Computed values

gallium niobate (space group No. 12) by r2SCAN with the gap of HSE06, with independent particles → film's extinction coefficient k at 193 nm 0.96, film's refractive index n at 193 nm 2.82
chalcopyrite ZnSiSb₂ by HSE06 → formation energy -0.04 eV/atom